Crystal & Symmetry & System & Functional & Remark & Separation of the silicon–nitrogen neighbours most extended by the load at 26% applied compressive strain [angstrom] \\
\hline
hexagonal Si$_3$N$_4$ & P6$_3$/m & β-Si$_3$N$_4$-type phase, compressive loading in the [2$\bar{1}$$\bar{1}$0] direction, remaining stresses relaxed to zero & DFT (r2SCAN) & the structure may change to another form before the highest stress; past the peak, where the crystal may have given way & 1.841 \\